DFT results

1. YHfZn4 in Pmmm: DFT (r2SCAN) permittivity at 633 nm (ε1) -5.2, permittivity at 633 nm (ε2) 14